Computed values

| compound | case | theory | remark | a_iso(²⁷Al) [MHz] | b(²⁷Al) = (A∥ − A_iso)/2 [MHz] |
|---|---|---|---|---|---|
| wurtzite aluminum nitride | pair made of a N vacancy and S on the N site, charge +1, spin 1/2, about C1 symmetry, nucleus: Al with 4 N at 1.88 to 1.89 Å, 6.02 Å from the atom with the most spin | r2SCAN on HSE06 geometries | the isotropic part lacks core polarization | 16.2 | 1.47 |